Calculated properties

formula; case; functional; remark; absolute difference in E_vac between the top and bottom surfaces [eV]
free-standing (-111) slab of monoclinic (P21/c) HfO2 with 5 cation layers; double-sided NH3 adsorption, 3 per side per 44 Å² cell; r²SCAN on r²SCAN+rVV10 geometries; "not checked against measurements; sensitive to the arrangement of H"; 0.01
T-phase (P42/nmc) ZrO2 (100) film with 8 layers of metal ions and vacuum on both sides; planes indexed using lattice constants 3.6, 3.6, 5.2 Å, after adsorption of 3 H2O on each face of the 37 Å² cell; PBEsol on r²SCAN+rVV10 geometries; "not checked against measurements; some molecules are loosely bound and turn easily; sensitive to the arrangement of H"; 0.01